DFT results

We ran DFT-r2SCAN on W2O11P2 [P2_1/m] and found that its mean Bader basin volume V_Bader of W is 9.0 Å³, its mean Bader basin volume V_Bader of P is 2.7 Å³ and its mean Bader basin volume V_Bader of O is 15.4 Å³.
We ran DFT-r2SCAN on BaGe7N10 [Pc] and found that its Ba-site Vzz is -8.20 ×10²¹ V/m², its EFG asymmetry parameter η at the Ba site is 0.27, its modulus of the barium nuclear quadrupole coupling e²Qq/h is 46.8 MHz and its highest nuclear quadrupole resonance frequency of barium is 23.7 MHz.